Calculated properties

| Compound | System | Method | Remark | Energy above the polar orthorhombic phase (Pca2_1) [meV per formula unit] |
|---|---|---|---|---|
| t-phase HfO2 (P42/nmc) with 6.25% Na (cation-site basis) and 4.69% compensating O vacancies (O-site basis) | stress-free, Hf30Na2O61 SQS supercell, one configuration | HSE06 on r²SCAN+rVV10 geometries | the same calculation in r2SCAN+rVV10 missed its lab check; the tetragonal cell is distorted, and is tetragonal only on average | -42.4 |
| (Mg, Nb) co-doped monoclinic Hf0.5Zr0.5O2 (P21/c) with 6.25% Mg and 12.5% Nb on the cation sites | stress-free, Hf13Zr13Nb4Mg2O64 SQS supercell, one configuration | HSE06 on r²SCAN+rVV10 geometries | not checked against measurements | -77.9 |